Computed values

| crystal | system | method | remark | quadrupole interaction constant C_Q of the ⁷¹Ga nucleus [MHz] |
|---|---|---|---|---|
| a-InGaZnO4 (cooling rate 270 K/ps) | Ga atom (bonded to 4 O at 1.80 to 1.91 Å) (the higher in coupling of 2 such), defect-free, quenched sample 1 | LAK on r²SCAN geometries | such values missed their lab check; a learned potential made the glass | 23.4 |